Computed values

SrAgSi₃ (I4mm) by LDA+SOC -> near-Fermi-level density of states (DOS, window half-width ≈ 0.2 eV) 0.235 states/eV per atom
WReS₄ (P6̄m2) by rev-vdW-DF2 -> near-Fermi-level density of states (DOS, window half-width ≈ 0.2 eV) 0.636 states/eV per atom
RuTi₂ (Fm3̄m), fixed CoTi₂ cell by WC -> near-Fermi-level density of states (DOS, window half-width ≈ 0.2 eV) 1.402 states/eV per atom
Sn₂Cd₂Se₃Te (Pmmm), (001) biaxial strain, ε = +0.75% by DFT (LDA) -> near-Fermi-level density of states (DOS, window half-width ≈ 0.2 eV) 0.193 states/eV per atom
β-tin Si (I41/amd) by DFT (LDA) -> near-Fermi-level density of states (DOS, window half-width ≈ 0.2 eV) 0.363 states/eV per atom, mean magnitude of the group velocity on the Fermi surface 12.56 10⁵ m/s
B2 AlPd (Pm3̄m) by DFT-r2SCAN -> near-Fermi-level density of states (DOS, window half-width ≈ 0.2 eV) 0.297 states/eV per atom
TiNiSi (P6̄2m) by RPBE -> near-Fermi-level density of states (DOS, window half-width ≈ 0.2 eV) 0.657 states/eV per atom
CuTaTe₃ (Amm2) by DFT-PBEsol -> near-Fermi-level density of states (DOS, window half-width ≈ 0.2 eV) 0.604 states/eV per atom
TaW₃ (Ama2) by DFT-PBE -> near-Fermi-level density of states (DOS, window half-width ≈ 0.2 eV) 0.647 states/eV per atom
K₂PbHfO₄ (P3̄m1) by DFT-PBE -> near-Fermi-level density of states (DOS, window half-width ≈ 0.2 eV) 0.725 states/eV per atom
Sr₂NbTiO₆ (I4/m) by revPBE -> near-Fermi-level density of states (DOS, window half-width ≈ 0.2 eV) 0.224 states/eV per atom
CoPt4Ni3 (P4mm) by DFT-r2SCAN -> near-Fermi-level density of states (DOS, window half-width ≈ 0.2 eV) 1.019 states/eV per atom, spin polarization near the Fermi level -63.81 %, maximum local spin moment 2.081 μ_B
Nb₂AgCu₃ (P3m1) by optB86b-vdW -> near-Fermi-level density of states (DOS, window half-width ≈ 0.2 eV) 0.666 states/eV per atom
MgAlCH (P4/mmm), uniaxially strained by -0.75% along [110] by DFT-PBEsol -> near-Fermi-level density of states (DOS, window half-width ≈ 0.2 eV) 0.112 states/eV per atom, E_strain 0.290 meV atom⁻¹, uniaxial stress (tension positive) -1.153 GPa
CoNi₃Ge₂Si₂ (Pm), (001) biaxial strain, ε = +2.4% by DFT-r2SCAN -> near-Fermi-level density of states (DOS, window half-width ≈ 0.2 eV) 0.282 states/eV per atom
Zr2TaNbN4 (Pmm2) by DFT-r2SCAN -> near-Fermi-level density of states (DOS, window half-width ≈ 0.2 eV) 0.308 states/eV per atom
hexagonal diamond Sn (P63/mmc) by DFT-PBE (remark: doubtful) -> near-Fermi-level density of states (DOS, window half-width ≈ 0.2 eV) 0.043 states/eV per atom
cubic perovskite BaNbO₃ (Pm3̄m), [110]–[001] shear strain: +4.5% by PW91 -> near-Fermi-level density of states (DOS, window half-width ≈ 0.2 eV) 0.251 states/eV per atom
BAlAsSb (Pmm2), +1.5% uniaxial strain along [010] by PBEsol+D3(BJ) -> near-Fermi-level density of states (DOS, window half-width ≈ 0.2 eV) 0.089 states/eV per atom, E_strain 1.975 meV atom⁻¹, uniaxial stress (tension positive) 2.013 GPa
PdPtTe₂ (R3m) by rev-vdW-DF2 -> near-Fermi-level density of states (DOS, window half-width ≈ 0.2 eV) 0.524 states/eV per atom, mean magnitude of the group velocity on the Fermi surface 7.418 10⁵ m/s
CdMnAsCl (R3m) by DFT-PBE (remark: not the ground state) -> near-Fermi-level density of states (DOS, window half-width ≈ 0.2 eV) 0.397 states/eV per atom, mean magnitude of the group velocity on the Fermi surface 2.738 10⁵ m/s, spin polarization near the Fermi level -45.92 %, maximum local spin moment 4.135 μ_B
Hf7V (P-6m2) by BLYP (remark: doubtful) -> near-Fermi-level density of states (DOS, window half-width ≈ 0.2 eV) 1.197 states/eV per atom
HfSnSe₄ (Cmmm) by DFT-PBEsol -> near-Fermi-level density of states (DOS, window half-width ≈ 0.2 eV) 0.188 states/eV per atom
Hf2V (P-3m1), at 1 GPa by DFT-PBEsol -> near-Fermi-level density of states (DOS, window half-width ≈ 0.2 eV) 1.045 states/eV per atom
TiSi2-type TiGe₂, [001]–[010] shear strain: +4.5% by optB88-vdW -> near-Fermi-level density of states (DOS, window half-width ≈ 0.2 eV) 0.362 states/eV per atom
MgTl2As2 (R-3m), on the lattice of MgAl2As2 by DFT-PBEsol -> near-Fermi-level density of states (DOS, window half-width ≈ 0.2 eV) 0.209 states/eV per atom
A15 Zr₃Au (Pm3̄n), under biaxial strain of +2% in the (110) plane, other dimensions fixed by DFT-r2SCAN -> near-Fermi-level density of states (DOS, window half-width ≈ 0.2 eV) 0.975 states/eV per atom
InGaNSb (R3m) by DFT-PBEsol -> near-Fermi-level density of states (DOS, window half-width ≈ 0.2 eV) 0.214 states/eV per atom
InAlPSb (Pmm2), external pressure of 1 GPa by DFT-PBEsol -> near-Fermi-level density of states (DOS, window half-width ≈ 0.2 eV) 0.364 states/eV per atom, mean magnitude of the group velocity on the Fermi surface 9.468 10⁵ m/s
Fe2Co4AgSi (R-3m) by DFT-PBEsol -> near-Fermi-level density of states (DOS, window half-width ≈ 0.2 eV) 0.438 states/eV per atom, spin polarization near the Fermi level 0.31 %, maximum local spin moment 2.651 μ_B
L12 LuAl₃, under biaxial strain of +2% in the (001) plane, other dimensions fixed by DFT-r2SCAN -> near-Fermi-level density of states (DOS, window half-width ≈ 0.2 eV) 0.333 states/eV per atom, E_strain 9.334 meV atom⁻¹, mean in-plane stress (negative in compression) 3.903 GPa
ReSTe (P6̄m2) by r2SCAN+rVV10 -> near-Fermi-level density of states (DOS, window half-width ≈ 0.2 eV) 0.807 states/eV per atom